Computed values

Crystal; Space group; System; Functional; Frequency at 50% cumulative lattice thermal conductivity [cm⁻¹]; Frequency at 90% cumulative lattice thermal conductivity [cm⁻¹]
CuAu-ordered GaAlN₂; -; 300 K; r2SCAN meta-GGA; 121; 291
MgBeTe2; I-42d; at 600 K; r2SCAN+rVV10; 48; 99
Ba₃OTe₂; Pnma, no. 62; 300 K; r2SCAN+rVV10; 33; 97
layered antiperovskite Li₇O₂Br₃; -; 300 K; r2SCAN meta-GGA; 63; 353
La₃VO₆; Cmc2₁, no. 36; 300 K; r2SCAN+U; 46; 147
SrBOF₃; P2₁/c, no. 14; 300 K; r2SCAN meta-GGA; 95; 535
Sn₂O₃; R-3, no. 148; 600 K; r2SCAN+rVV10; 39; 103
Cu₂CdIn₂Se₅; Cm, no. 8; 300 K; r2SCAN+rVV10; 26; 63